Simulation summary

Compound  Space group  Theory  ε′(633 nm)  ε_2 at 633 nm
CePd6Bi  P4/mmm, No. 123  r²SCAN  6.7  20
La2Rh2In3  C2/m  r²SCAN  4.5  19